compound & space group & theory & electron effective mass [m0] \\
\hline
Hg$_3$Mg$_2$S$_4$Se & Imm2, #44 & DFT (PBEsol) & 0.09 \\